Computed values

- CsCl-type PdZr(111) surface, top layer half a plane of Zr, then Pd: r2SCAN surface energy σ 1.66 J/m2